Calculated properties

r2SCAN+rVV10 predicts that the reaction Si-CH3 + CH3OH → Si-OCH3 + CH4 of one molecule with one Si-CH3 bond in Si36N22C28H54 model of a-SiCN:H at 39 at% H (one site picked for a low product, d(Si–C) = 1.86 Å, CN(attacked Si) = 1 H + 2 N + 1 C, CN(leaving C) = 3 H + 1 Si, angles at C = 105°, 107° and 120° to this bond) (remark: the glass is a bond-switching model) has a change in zero-point energy on forming the prereaction complex from the gas-phase molecule and the empty glass of 0.08 eV, a ZPE correction to the TS energy (relative to the gas-phase molecule and the empty glass) of -0.05 eV and a zero-point vibrational energy correction to ΔE_rxn (from the separated molecule and glass, by-product taken out to the gas phase) of -0.03 eV. r2SCAN+rVV10 predicts that the reaction Si-H + H2O → Si-OH + H2 of one molecule with one Si-H bond in hydrogenated amorphous silicon, with 10% H (modelled as H12Si108) (at one 1.49 Å bond picked as typical, with the attacked Si bonded to H at 1.49, H at 1.49, Si at 2.34 and Si at 2.36 Å, and the leaving H to 1 Si) (remark: a learned potential made the glass; some cells of the glass have a lower form) has a change in zero-point energy on forming the prereaction complex from the gas-phase molecule and the empty glass of 0.09 eV, a ZPE correction to the TS energy (relative to the gas-phase molecule and the empty glass) of -0.06 eV and a zero-point vibrational energy correction to ΔE_rxn (from the separated molecule and glass, by-product taken out to the gas phase) of -0.14 eV.